Computed values

## a-SiO2 with 4.1 surface OH sites per nm², band of the wag of CH2 bonded to C and N (2 modes per cell) at the reacting site after the step O-H* + O-Hf(NEtMe)3* → (O)2Hf(NEtMe)2* + HNEtMe (earlier: Hf(NEtMe)4 binds at O-H and loses NEtMe as HNEtMe), 1.5 nm² per periodic cell
DFT-PBEsol results
remark: not checked against measurements; one small patch, and a learned potential made the glass; the product may have lower forms; rough, from few k-points
IR intensity per cell summed over both in-plane directions: 21 km/mol

## otherwise hydrogen-terminated Si(110) surface, band of the rock of SiH3 bonded to Ge (2 modes per cell) at the reacting site after the step SiH4(g) → SiH3* + H* (at two bonded surface atoms (bare Ge and bare Ge)), 1.3 nm² per periodic cell
rev-vdW-DF2 results
remark: not checked against measurements; the product may have lower forms
absolute IR intensity A per cell (E-field perpendicular to the surface): 1.0 km/mol